GGA-PBEsol run on individual Re atom on the (211) surface of W (remark: the same calculation in r2SCAN+rVV10 missed its lab check on barriers) finished: hopping diffusion barrier E_hop along the lowest-barrier direction = 0.917 eV